Cs3VCl6·4H2O (Immm): theory against experiment

Density: calculated: r2SCAN+U 2.7 g/cm³ | experiment: 2.74 g/cm³ (single crystal)